According to LAK, dry ice (CO$_{2}$) (under 6 GPa) has an electron band mass of 0.73 m₀.